Calculated properties

| Crystal | Symmetry | Case | Theory | Remark | ⁹¹Zr Fermi contact term A_iso [MHz] |
|---|---|---|---|---|---|
| monoclinic ZrO2 | P21/c, no. 14 | Ge_Zr-F_O complex, charge 0, spin 1/2, on the O site with 3 Zr at a mean 2.09 Å, about C1 symmetry, nucleus: Zr with 7 O at 2.06 to 2.28 Å, 3.74 Å from the atom with the most spin | r²SCAN on HSE06 geometries | this charge is never the stable one; the isotropic part is numerically unsure by about 3 MHz; the isotropic part lacks core polarization; in a test radical the isotropic part was over 25% off the all-electron value | -3.40 |